DFT results

(110)-oriented PtBe surface (Pm-3m) by DFT (PBE) -> work function φ 5.38 eV
ThCu2Sb2 (P-3m1), (0001) surface by r2SCAN+rVV10 -> work function φ 5.05 eV
(111)-oriented YPd2Sb surface (Fm-3m) by r2SCAN meta-GGA -> work function φ 4.62 eV
(111)-oriented La3Tl5 surface (Cmcm), different surface termination by r2SCAN meta-GGA -> work function φ 3.65 eV
SrAu2 (Imma), (011) surface by DFT (PBE) -> work function φ 3.46 eV
(101)-oriented LaBi2 surface (I4/mmm) by r2SCAN+rVV10 -> work function φ 4.12 eV
(001)-oriented NaNi2As2 surface (C2/m), spin-unpolarized by r2SCAN meta-GGA -> work function φ 2.39 eV
(110)-oriented Hf2TiRe surface (Fm-3m) by r2SCAN+rVV10 -> work function φ 4.35 eV
(100)-oriented Ba2Pt surface (Pnnm) by DFT (PBE) -> work function φ 2.14 eV
(011)-oriented B19 WIr surface by r2SCAN meta-GGA -> work function φ 4.74 eV
(110)-oriented B11 TiAu surface (P4/nmm) by r2SCAN meta-GGA -> work function φ 4.56 eV
(110)-oriented CaNi2Ga surface (Fm-3m), spin-unpolarized by r2SCAN meta-GGA -> work function φ 2.65 eV
(313)-oriented HfZr2 surface (C2/m) by r2SCAN meta-GGA -> work function φ 4.14 eV
(110)-oriented La3Tl surface (Pm-3m) by DFT (PBE) -> work function φ 2.82 eV
SrAu2Si2 (I4/mmm), (101) surface by DFT (PBE) -> work function φ 3.02 eV
(100)-oriented YbPt2Si2 surface (I4/mmm) by r2SCAN meta-GGA -> work function φ 4.26 eV
(001)-oriented CsCu2Se2 surface (I4/mmm) by DFT (PBE) -> work function φ 1.67 eV
rock-salt LaO (Fm-3m), (100) surface by DFT (PBE) -> work function φ 2.19 eV
BaBe2Ge2 (I4/mmm), (001) surface by DFT (PBE) -> work function φ 2.01 eV
CrB-type NbB (Cmcm), (130) surface by DFT (PBE) -> work function φ 4.43 eV [measured: NbB (Cmcm): work function = 3.61 eV (298 K)]
(01-12)-oriented NiCuSb2 surface (P-3m1), spin-unpolarized by DFT (PBE) -> work function φ 4.52 eV
(110)-oriented ZrGa2 surface (Cmmm) by r2SCAN meta-GGA -> work function φ 4.54 eV
(103)-oriented Hf2Cd surface (I4/mmm) by r2SCAN+rVV10 -> work function φ 4.44 eV
(130)-oriented ZrRhZn surface (Cmcm) by r2SCAN+rVV10 -> work function φ 3.96 eV
(100)-oriented Ca2Ir surface (I4/mcm) by DFT (PBE) -> work function φ 2.53 eV
(11-20)-oriented Ra3ScPo2S3 surface (P63/mcm) by r2SCAN+rVV10 -> work function φ 1.95 eV
(111)-oriented CsPt2P2 surface (C2/m) by r2SCAN meta-GGA -> work function φ 3.66 eV
(001)-oriented BaIr2B2 surface (I4/mmm) by r2SCAN+rVV10 -> work function φ 2.27 eV
(001)-oriented CsPtPb4 surface (P4/nbm) by DFT (PBE) -> work function φ 1.43 eV
(110)-oriented B2 YAu surface by DFT (PBE) -> work function φ 3.33 eV
(111)-oriented rocksalt ZrO surface by r2SCAN+rVV10 -> work function φ 4.12 eV
(001)-oriented LiRhBi surface (P4/nmm) by r2SCAN+rVV10 -> work function φ 3.38 eV